Calculated properties

When the ligand transfer F* + BCl3 → Cl* + BFCl2, which hands Cl to a top Al atom (originally bonded to 3 O and 3 F; already with 2 Cl in place of as many F) on fluorinated α-Al2O3(0001) with 15.3 F/nm² (in-plane supercell area: 1.37 nm2) is calculated with HSE06-D3(BJ)//r²SCAN+rVV10 (remark: not checked against measurements), the E_ads before reaction (negative = bound) is -0.42 eV. We ran r²SCAN on substitutional F (F_Ti) in the off-centre configuration in Al3Ti in I4/mmm (Al3Ti-type structure) (remark: not checked against measurements) and found that its E_f − E_f,min for F sites, Al-rich limit bounded by zero native defect formation energy is 0.00 eV, its E_f − E_f,min for F sites, Ti-rich limit bounded by zero native defect formation energy is 0.89 eV and its formation energy above that of the most favorable F site, for chemical potentials at the middle of their allowed range is 0.00 eV. When the reaction H2 → H* + H* (on the surface's metal atoms) on bare cubic TaN(100), distorted (1.54 nm² cell) is calculated with r²SCAN+rVV10 (remark: this method missed its lab check on barriers; a structure isn't fully relaxed; the ideal slab's distortion is peculiar to this cell), the barrier height measured from the adsorbed state is 0.33 eV and the saddle-point energy relative to the isolated reactants is 0.13 eV. We ran LAK on r²SCAN geometries on an O atom (bonded to 3 In and 1 Ga; 2.90 Å from the defect) at interstitial H (charge -1; as H on metal; nearest metals In at 1.8 Å, Ga at 2.7 Å, In at 2.8 Å, Ga at 2.9 Å and Ga at 3.1 Å) in amorphous In-Ga oxide (In:Ga = 1:1) (remark: such values missed their lab check; a learned potential made the glass; usually not the lowest form at this charge) and found that its C_Q (e²qQ/h) of ¹⁷O is -2.38 MHz. When a Zn atom (bonded to 4 O; to 5 O without the defect; 3.96 Å from the defect) at an O vacancy (charge 0; the missing O was bonded to 2 In and 2 Ga; nearest metals Ga at 1.7 Å, In at 1.8 Å, In at 2.4 Å, Ga at 2.5 Å and In at 3.3 Å) in amorphous InGaZnO4 of low density (5.53 g/cm³) is calculated with LAK on r²SCAN geometries (remark: such values missed their lab check; a learned potential made the glass), the QCC C_Q for Zn-67 is 29.9 MHz. We ran r²SCAN on an O atom (bonded to 2 Ga and 1 Zn; 2.80 Å from the defect) at an O vacancy holding one H (charge +1; as H on metal; the missing O was bonded to 1 In, 1 Ga and 2 Zn; nearest metals Ga at 1.7 Å, In at 2.2 Å, Zn at 2.9 Å, Zn at 3.0 Å and Zn at 3.0 Å) in a-InGaZnO (In:Ga:Zn = 3:1:2) (remark: such values missed their lab check; a learned potential made the glass; includes a lasting rearrangement of the glass) and found that its C_Q (e²qQ/h) of ¹⁷O is 4.14 MHz and its electric-field-gradient (EFG) asymmetry η is 0.74. When an O atom (bonded to 4 Zn; 3.18 Å from the defect) at an O vacancy holding one H (charge -1; as H on metal; the missing O was bonded to 1 In and 3 Zn; nearest metals Zn at 1.5 Å, Zn at 1.7 Å, Zn at 1.8 Å, Zn at 2.6 Å and Zn at 2.9 Å) in amorphous In-Zn oxide (In:Zn = 1:3) is calculated with r²SCAN (remark: not checked against measurements; a learned potential made the glass; metals trap two of the electrons, and in HSE06 such forms are almost never as stable as charge +1; without the cell's charged background, about 0.2 eV higher per unit of positive charge; with the core hole its sign may differ), the initial-state O 1s core-level shift (CLS) from the mean O binding energy in the defect-free film is 0.10 eV and the defect-induced initial-state shift in the O 1s binding energy of the same atom is 0.00 eV. When the gas-phase protolysis BCl3 + N2H4 → BCl2NHNH2 + HCl is calculated with transition-state theory with Eckart tunneling on r²SCAN-D4//ωB97X-D3(BJ) (remark: the same calculation in ωB97M-V missed its lab check on rates), the log10 of the high-pressure-limit rate constant (cm³ molecule⁻¹ s⁻¹) at 100 °C is -12.6, the log10 of the high-pressure-limit rate constant (cm³ molecule⁻¹ s⁻¹) at 200 °C is -12.8, the log10 of the high-pressure-limit rate constant (cm³ molecule⁻¹ s⁻¹) at 300 °C is -12.9 and the log10 of the high-pressure-limit rate constant (cm³ molecule⁻¹ s⁻¹) at 400 °C is -13.0. We ran rev-vdW-DF2 on the reaction Rh(EtCp)(chd)* + H* → Rh(chd)* + EtCpH* on Rh(111) (EtCpH: 1-ethylcyclopentadiene, chd: 1,3-cyclohexadiene) (remark: this method puts whole depositions too far uphill) and found that its reaction energy E_rxn, non-interacting separate adsorbates is -1.45 eV. When the magnesium–calcium neutral-atom pair in isolation (lowest-energy state found, μ > 0 for Ca(δ+) polarity) is calculated with scalar-relativistic r²SCAN, the dipole moment at a separation of 2.6 Å is 1.66 D, the dipole moment at a separation of 2.8 Å is 1.96 D, the dipole moment at a separation of 3 Å is -0.27 D, the dipole moment at a separation of 3.25 Å is -0.21 D and the dipole moment at a separation of 3.5 Å is -0.13 D. We ran DD-PBE0 on interstitial hydrogen in amorphous indium zinc oxide (In:Zn = 5:1) (site-averaged) (remark: a learned potential made the glass; not checked against measurements; some of its traps are shallow in r2SCAN, and may ionise in a larger cell) and found that its (1−/1+) level's depth below the conduction band minimum is -0.87 eV and its E_C − ε(+1/-1) after any downhill hop in each charge state is -0.89 eV. We ran HSE06 + one-dimensional multiphonon theory on a H–H defect pair (H_{i}–H_{i}) in monoclinic HfO2 (total magnetization (μB): 0 for q = 0, 1 for q = -1) (remark: one charge is never the lowest (negative U); one vibration describes it poorly; from an extrapolated curve; such values missed their lab check badly, and real capture can be far faster) and found that its electron trapping cross-section at room temperature, direct multiphonon mechanism, trap charge 0 before capture is 6.5e-22 cm², its electron trapping cross-section at 450 K, direct multiphonon mechanism, trap charge 0 before capture is 2.9e-19 cm², its direct multiphonon rate coefficient for electron capture at room temperature into the defect with initial charge q = 0 is 6.1e-15 cm³/s and its thermal activation energy of σ_n near 300 K, electron capture at q = 0 is 0.46 eV. We ran transition-state theory on HSE06-D3(BJ)//r²SCAN+rVV10 on the reaction O-H* + RuO4 → O-RuO3(OH)* on (101)-oriented α-cristobalite SiO2 with single ≡Si–OH groups at a surface concentration of 4.9 nm⁻² (lateral cell area 1.63 nm², under 10 Pa of gas) (remark: r2SCAN+rVV10 missed its lab check on sticking probabilities; its electronic state is in doubt) and found that its log k_b (base 10, backward reaction, s⁻¹) at 250 °C is 10.7. When Mg adatom on a free-standing 1T-SnS2 monolayer with a nearest-neighbour S divacancy across the layer, one vacancy in the top and one in the bottom face is calculated with r²SCAN+rVV10 (remark: this method missed its lab check), the maximum binding energy over all sites, relative to the free atom (positive = bound) is 3.93 eV, the relative energy of the deepest site (zero: Mg atom in its bulk) is -2.11 eV and the energy at the global minimum site vs. adatom on the pristine sheet is -1.58 eV. When Ru(0001) with adsorbed CH2C(C)C is calculated with r²SCAN+rVV10//rev-vdW-DF2 (remark: the same calculation in rev-vdW-DF2 missed its lab check), the formation energy with CH4(g) and H2(g) as reference states is 5.17 eV. We ran r²SCAN on mode I cleavage on (001) in WSi2 in I4/mmm (C11b-type structure) (remark: this method missed its lab check; leaves out plastic flow and lattice trapping) and found that its lowest mode-I Griffith critical stress intensity K_G among all crack-front directions is 1.70 MPa m^0.5 and its Griffith K_Ic for the toughest crack-front direction is 1.71 MPa m^0.5. When the reaction [C5H7O2]* + Ru(PhEt)(Et-chd) → [C5H7O2]Ru(PhEt)* + Et-chd (Ru(PhEt)(Et-chd) = (1-ethyl-1,4-cyclohexadiene)(ethylbenzene)ruthenium) at a full inhibitor layer of acetylacetone (enol) (bound by Hacac → C5H7O2* + ½ H2; 3.4 per nm²), less one molecule per cell, on pristine (100) surface of TiN (1.78 nm² periodic slab model) is calculated with r²SCAN+rVV10 (remark: not checked against measurements; a spectator ligand has slipped on or left its metal), the E(separated products) − E(separated reactants) is 1.64 eV. When Si-site Ta (Ta_{Si}) in beta-Si3N4 in P6_3/m (charge state +1, free-carrier scattering neglected, defect concentration 1 × 10²⁰ cm⁻³, directionally averaged) is calculated with PBEsol (partly with r²SCAN force constants) + T-matrix and Boltzmann transport (remark: the same calculation in r2SCAN missed its lab check on dopants that give free carriers; the defect's scattering is probably a little low; this method makes the pure crystal's conductivity far too high; a defect's relative effect may be much too large), the loss of lattice thermal conductivity (LTC) at room temperature is 69 %. When magnesium-doped wurtzite ZnO (33.3% of cation sites) ((0001) film, equibiaxial strain 0%, one SQS realization, cell contents Zn32Mg16O48) is calculated with GGA-PBEsol (remark: not checked against measurements), the open-circuit LA velocity along c, v_L^D is 6.70 km s⁻¹. We ran scalar-relativistic r²SCAN on the sodium–krypton neutral-atom pair in isolation (b = 0 trajectory on the lowest electronic state found, as a function of relative translational energy) (remark: not checked against measurements) and found that its r_min(E = 1000 eV) is 0.4671 angstrom and its r_min(E = 3000 eV) is 0.3059 angstrom. When an ordered monolayer of the amine C4H11N (R-NH2 → RNH2*, R = butyl) on bare Cu(111) substrate (packing density 3.64 molecules/nm², 1 per supercell) is calculated with r²SCAN+rVV10 on rev-vdW-DF2 geometries (remark: this kind of calculation missed its lab check; such changes were mostly too negative), the work function change upon coating is -2.49 eV. We ran PBEsol ΔSCF on r²SCAN+rVV10 geometries on a Si atom (in Cl3Si; bonded to 3 Cl, and to O of the surface) of reacted SiCl4 (split into Cl3Si (on O and Zr) and Cl (on Zr)) on bare, unpassivated (-111) surface of the monoclinic polymorph of ZrO2 (0.75 nm⁻² coverage) (remark: not checked against measurements; other products may be lower) and found that its Si 2p3/2 BE shift from Si with 4 bonded Cl neighbors in SiCl4 vapor is -1.43 eV. When gaseous YCl2Br is calculated with PBE0-D3(BJ), the molecular dipole is 0.06 D, the HOMO eigenvalue is -8.64 eV, the theoretical energy difference between the LUMO and the HOMO is 5.78 eV, the ZPVE is 7.0 kJ/mol, the standard molar entropy S°_m(298 K) is 359 J/(mol K) and the harmonic ν̃ of the most intense IR band is 385 cm-1. We ran transition-state theory on rev-vdW-DF2//r²SCAN+rVV10 on the reaction HfCp(NMe2)3 → C11H22HfN3* + H* (by C-H scission; HfCp(NMe2)3 = (cyclopentadienyl)tris(dimethylamido)hafnium) at a full inhibitor layer of ethanethiol (bound by EtSH → C2H5S* + ½ H2; 6.1 per nm²), less one molecule per cell, on bare W(110) (1.48 nm² cell, gas at 10 Pa) (remark: not checked against measurements; a product has no bond to the surface, and might desorb; assumes that the H is carried off; with estimated vibrations) and found that its log10(r_net / s⁻¹) per site at 150 °C, competing reactions neglected is -12.3, its log10(r_net / s⁻¹) per site at 250 °C, competing reactions neglected is -11.3 and its log10(r_net / s⁻¹) per site at 350 °C, competing reactions neglected is -10.6. We ran r²SCAN on r²SCAN+rVV10 geometries on reacted H2S (split into SH (with no bond to the surface) and H (on N)) on AlN(10-10) with one NH2 adsorbed at each top-layer Al site and one H at each top-layer N site (1.08 nm⁻² coverage) (remark: other products may be lower) and found that its vacuum level with the adsorbate relative to that of the adsorbate-free surface is 0.90 eV. We ran rev-vdW-DF2 on an adlayer of atomic Cl on Mo(321) (1.11 nm² cell) (remark: the surface itself rearranges; a forced packing, past saturation) and found that its mean energy of formation per adsorbate from Cl2(g) at 14.4 per nm² is -2.02 eV. We ran transition-state theory on HSE06-D3(BJ)//r²SCAN+rVV10 on the reaction RuCp2 → C10H9Ru* + H* (by C-H scission, and then H2O leaves to the gas, taking the surface's OH with it; RuCp2 = bis(cyclopentadienyl)ruthenium) on wurtzite CoO(0001) with 5.7 bridging OH per nm² (a model of native cobalt oxide) (lateral cell area 1.40 nm², under 10 Pa of gas) (remark: r2SCAN+rVV10 missed its lab check on sticking probabilities; a higher saddle may lie on the way; an unconfirmed saddle; an upper limit; from a constrained structure, not a true saddle) and found that its log10(r_net / s⁻¹) per site at 150 °C, competing reactions neglected is -3.1, its log10(r_net / s⁻¹) per site at 250 °C, competing reactions neglected is -1.8, its log10(r_net / s⁻¹) per site at 350 °C, competing reactions neglected is -1.0 and its log10(r_net / s⁻¹) per site at 450 °C, competing reactions neglected is -0.4. When the aqueous cleavage of the Si-N bond of Si(OH)3-NHSi(CH3)3 (a cluster model of SiCN) by HF (3 further explicit waters, etchant at 1 mol/L, associative path) is calculated with ωB97M-V/C-PCM//B3LYP-D4 (remark: this method missed its lab check; ωB97M-V's Si-N barriers are far below those from measured etch rates), the largest free energy barrier at 25 °C measured from the reactants or any preceding minimum is 27.2 kJ/mol and the log10 of the per-bond transition state theory rate in s⁻¹ at 25 °C in 1 M etchant is 8.0. We ran PBE0-D3(BJ)/SMD//B3LYP-D4 on the combined attack of HF(aq) and H3O⁺(aq) that cleaves the Si–N bond in silicon nitride modeled as the cluster Si(NH2)3-NHSiF3 (3 additional explicit water molecules, 1 M preassociated etchant, associative pathway) (remark: this method missed its lab check) and found that its Gibbs free energy of association of the separated reactants into the reactant complex at 25 °C is -25.4 kJ/mol, its G_rel of the Si–O bond-forming, H-transfer transition state TS1 (25 °C, zero at separated reactants) is -2.5 kJ/mol, its ΔG of the first intermediate (adduct) vs. separated reactants at 25 °C is -38.4 kJ/mol, its free energy of intermediate 2 (an adduct) with respect to the isolated reactants at 25 °C is -84.0 kJ/mol, its ΔG(separated reactants → H-transfer TS3) at 25 °C is -74.2 kJ/mol and its G_rel of the 3rd intermediate (adduct, T = 25 °C, zero at isolated reactants) is -80.1 kJ/mol. When Ta-site Ru (Ru_{Ta}) in TaSi2 in P6_222 (Δμ_i ≤ 0 and vacancy E_f ≥ 0 as the only bounds on the rich limits, no limits from other compounds) is calculated with PBEsol on r²SCAN geometries (remark: not checked against measurements), the solution energy of Ru under Ta-rich conditions, relative to bulk Ru is 0.71 eV and the solution energy of Ru under Si-rich conditions, relative to bulk Ru is -1.04 eV. When the etch step *IrF3 + *F → IrF4(g) (the Ir is an adatom, and takes F from the terrace) on (111) surface of iridium carrying 3.9 F per nm² on the terrace (in-plane supercell area: 1.02 nm2) is calculated with transition-state theory on RPBE//r²SCAN+rVV10 (remark: not checked against measurements; a higher saddle may lie on the way; a structure isn't fully relaxed; the products lie above the transition state), the log10(k/s⁻¹) for barrier crossing at 25 °C is -1.7, the log10(k/s⁻¹) for barrier crossing at 250 °C is 4.4 and the log10(k/s⁻¹) for barrier crossing at 600 °C is 7.6. We ran HISS on F occupying the oxygen site in amorphous 2:1:3 In-Ga-Zn oxide (E_F at CBM, vs. ½F2 and ½O2, original O-site coordination: 1 Ga (1.78 Å) + 2 Zn (1.88, 1.97 Å)) (remark: a learned potential made the glass; not checked against measurements; one site in one model) and found that its defect formation energy E^f[X^q] for q = +1 is -0.65 eV and its defect formation energy E^f[X^q] for q = -1 is 0.15 eV.